{"compound": "paraelectric LN", "method": "the Bethe-Salpeter equation (on r2SCAN's bands, from G0W0's gap), with any spin-orbit correction", "E_opt (lowest bright exciton, with any SOC correction) [eV]": 3.98}
{"compound": "RbTeO₃", "space_group": "I4mm", "system": "gap: G0W0", "method": "derived from HSE06, and from the Bethe-Salpeter equation (on r2SCAN's bands, from G0W0's gap), with any spin-orbit correction", "E_opt (lowest bright exciton, with any SOC correction) [eV]": 2.58}